{"compound": "trigonal ordered Mg0.5Zn0.5Te", "space_group": "#156", "system": "-0.8% isotropic strain within the (0001) plane", "method": "DFT (PBEsol)", "ε⊥ (normal to the (0001) plane) [%]": 0.554}
{"compound": "trigonal LaLuO3", "space_group": "#156", "system": "+1.5% isotropic strain within the (0001) plane", "method": "DFT (PBEsol)", "ε⊥ (normal to the (0001) plane) [%]": -1.732}
{"compound": "ScSe", "space_group": "P-3m1", "system": "-2% biaxial strain in the (0001) plane", "method": "PBE+D3(BJ)", "ε⊥ (normal to the (0001) plane) [%]": 1.490}
{"compound": "rhombohedral CuAlAsCl", "space_group": "#160", "system": "+1.2% isotropic strain within the (0001) plane", "method": "DFT (PBEsol)", "ε⊥ (normal to the (0001) plane) [%]": -0.775}
{"compound": "rhombohedral ScIn2GaO6", "space_group": "#146", "system": "+1% isotropic strain within the (0001) plane", "method": "DFT (PBE)", "ε⊥ (normal to the (0001) plane) [%]": -0.903}
{"compound": "trigonal HfTiPtSe6", "space_group": "#156", "system": "+4.5% isotropic strain within the (0001) plane", "method": "PBE+D3(BJ)", "ε⊥ (normal to the (0001) plane) [%]": -3.269}
{"compound": "trigonal YSc2N3", "space_group": "#164", "system": "-3% isotropic strain within the (0001) plane", "method": "DFT (PBEsol)", "ε⊥ (normal to the (0001) plane) [%]": 1.453}
{"compound": "trigonal PbSi5C6", "space_group": "#156", "system": "-3.6% isotropic strain within the (0001) plane", "method": "DFT (PBE)", "ε⊥ (normal to the (0001) plane) [%]": 0.982}